Calculated properties

dissociation of adsorbed SiHCl3 into SiCl3* and H* on the Ni/Si-terminated (111) surface of NiSi at an EtCp precoverage of 1.9 nm⁻², 1.54 nm² cell by optB88-vdW//rev-vdW-DF2 (remark: the same calculation in rev-vdW-DF2 missed its lab check on clean surfaces' barriers; any barrier to entering the layer is left out; the saddle is mainly another motion than the bond's breaking) → energy of the transition state relative to the gas-phase reactant -0.33 eV
adsorbate-free Si(001)-(2×1), reaction SnH4(g) → SnH3* + H* (dissociative adsorption) at neighbouring atoms of two dimers in one row (bare Ge and bare Ge), 2.36 nm² cell by HSE06-D3(BJ)//r²SCAN+rVV10 (remark: not checked against measurements) → adsorption energy before reaction (negative if bound) -0.88 eV